With HSE06, we obtain for BeZn₂S₃ in P3m1 a calculated smallest direct gap of 4.018 eV and a hole effective mass (harmonic mean over directions) of 0.453 m₀.